First-principles data

## Al2ThLa (Amm2, no. 38)
r2SCAN results
density: 6.23 g/cm³
formation energy ΔE_cp relative to the most competing phases: 51 meV atom⁻¹
cohesive energy E_c: 4.64 eV/atom
Fermi-level density of states: 0.57 per eV per atom